monoclinic Y<sub>2</sub>Ir<sub>2</sub>AlGa<sub>2</sub> in Cm | r2SCAN | volume 19.0 Å³/atom
cubic Mn<sub>2</sub>VSi in F-43m | LDA | formation energy -0.25 eV/atom
hexagonal ScSb in P6<sub>3</sub>/mmc | HSE06 | density of states within about 0.4 eV of the Fermi level 0.139 states/eV per atom
trigonal CVMo in P-3m1, (4,4) superlattice | PBEsol | formation energy -0.32 eV/atom
orthorhombic TaIrP in Pnma | r2SCAN | lattice constant a 6.065 Å | lattice constant b 3.953 Å | lattice constant c 7.212 Å | density 15.53 g/cm³ | mean distance to the nearest neighbour 2.359 Å | mean distance from Ir to its 12 nearest neighbours 2.739 Å
Ag2Au2SnGeO4 in P-1, 2 + 2 superlattice | SevenNet-l3i5 (machine-learned potential) | formation energy -0.53 eV/atom
hexagonal In<sub>2</sub>N in P6<sub>3</sub>mc | WC (remark: doubtful: it includes the strain energy of another functional's geometry) | formation energy 0.13 eV/atom
ZrTaC2 in P-3m1, 3 + 3 superlattice | PET-OMAD-S (machine-learned potential) | bulk modulus 258 GPa